Simulation summary

beta-silicon nitride, nitrogen antisite on the silicon site (N_Si), charge -2, spin 1/2, about C1 symmetry, nucleus: N with 1 N at 1.42 Å and 2 Si at 1.75 to 1.78 Å, 1.42 Å from the atom with the most spin | r²SCAN on HSE06 geometries | ¹⁴N nuclear quadrupole coupling constant 4.20 MHz | ∫(ρ↑ − ρ↓) dV over the atom's Voronoi cell 0.140 electrons